[r2SCAN+U] orthorhombic CuNi3O4 (Cmmm, No. 65), at 300 K: lattice thermal conductivity along the a axis within a single 100 nm grain = 10 W/m-K, lattice contribution to the thermal conductivity along b within one grain of size 100 nm = 5.7 W/m-K, lattice thermal conductivity κL of an individual 100 nm crystallite along the c axis = 12 W/m-K
[r2SCAN+rVV10] VMo3Se8 (P-6m2), at 300 K: lattice thermal conductivity along the a axis within a single 100 nm grain = 20 W/m-K, lattice contribution to the thermal conductivity along b within one grain of size 100 nm = 20 W/m-K, lattice thermal conductivity κL of an individual 100 nm crystallite along the c axis = 0.46 W/m-K
[r2SCAN meta-GGA] monoclinic ordered Sr0.2Ca0.8O (C2/m, No. 12), at 300 K: lattice thermal conductivity along the a axis within a single 100 nm grain = 4.9 W/m-K, lattice contribution to the thermal conductivity along b within one grain of size 100 nm = 6.8 W/m-K, lattice thermal conductivity κL of an individual 100 nm crystallite along the c axis = 4.2 W/m-K
[r2SCAN+U] MgGaVO4 (P4122), at 600 K: lattice thermal conductivity along the a axis within a single 100 nm grain = 7.9 W/m-K, lattice contribution to the thermal conductivity along b within one grain of size 100 nm = 7.9 W/m-K, lattice thermal conductivity κL of an individual 100 nm crystallite along the c axis = 7.7 W/m-K
[r2SCAN+rVV10] Ni2P2Se3S3 (P1), at 300 K: lattice thermal conductivity along the a axis within a single 100 nm grain = 5.2 W/m-K, lattice contribution to the thermal conductivity along b within one grain of size 100 nm = 5.0 W/m-K, lattice thermal conductivity κL of an individual 100 nm crystallite along the c axis = 1.1 W/m-K
[r2SCAN meta-GGA] trigonal AgTaTeO6 (P-31c, No. 163), at 300 K: lattice thermal conductivity along the a axis within a single 100 nm grain = 2.6 W/m-K, lattice contribution to the thermal conductivity along b within one grain of size 100 nm = 2.6 W/m-K, lattice thermal conductivity κL of an individual 100 nm crystallite along the c axis = 0.67 W/m-K
[r2SCAN+rVV10] orthorhombic Cs2Se3 (Cmc21, No. 36), at 300 K: lattice thermal conductivity along the a axis within a single 100 nm grain = 0.49 W/m-K, lattice contribution to the thermal conductivity along b within one grain of size 100 nm = 0.51 W/m-K, lattice thermal conductivity κL of an individual 100 nm crystallite along the c axis = 0.37 W/m-K
[r2SCAN+rVV10] tetragonal AgAlSnTe4 (I-4, No. 82), at 600 K: lattice thermal conductivity along the a axis within a single 100 nm grain = 0.71 W/m-K, lattice contribution to the thermal conductivity along b within one grain of size 100 nm = 0.71 W/m-K, lattice thermal conductivity κL of an individual 100 nm crystallite along the c axis = 0.80 W/m-K
[r2SCAN+rVV10] tetragonal RbCaSb (P4/nmm, No. 129), at 600 K: lattice thermal conductivity along the a axis within a single 100 nm grain = 0.79 W/m-K, lattice contribution to the thermal conductivity along b within one grain of size 100 nm = 0.79 W/m-K, lattice thermal conductivity κL of an individual 100 nm crystallite along the c axis = 0.43 W/m-K
[r2SCAN meta-GGA] triclinic Cs2Li2SiO4 (P-1, No. 2), at 300 K: lattice thermal conductivity along the a axis within a single 100 nm grain = 1.2 W/m-K, lattice contribution to the thermal conductivity along b within one grain of size 100 nm = 1.1 W/m-K, lattice thermal conductivity κL of an individual 100 nm crystallite along the c axis = 0.70 W/m-K
[r2SCAN+rVV10] monoclinic Cu2ZnSnTe2Se2 (C2, No. 5), at 300 K: lattice thermal conductivity along the a axis within a single 100 nm grain = 3.0 W/m-K, lattice contribution to the thermal conductivity along b within one grain of size 100 nm = 3.5 W/m-K, lattice thermal conductivity κL of an individual 100 nm crystallite along the c axis = 3.5 W/m-K
[r2SCAN+rVV10] CrSbSe4 (C2/m), at 600 K (remark: metallic, and in good metals electrons carry most of the heat; the lattice part leaves out scattering by electrons, so may be too high): lattice thermal conductivity along the a axis within a single 100 nm grain = 0.65 W/m-K, lattice contribution to the thermal conductivity along b within one grain of size 100 nm = 5.8 W/m-K, lattice thermal conductivity κL of an individual 100 nm crystallite along the c axis = 4.7 W/m-K